Crystal	Theory	Remark	Reaction energy relative to isolated adsorbed species, without coadsorbate interactions [eV]
step in which adsorbed IrCl₃ and adsorbed H react to give adsorbed IrCl₂ and adsorbed HCl on Ir(111)	rev-vdW-DF2	this method puts whole depositions too far uphill; a bond is so stretched that an adsorbate may be little more than its pieces	0.88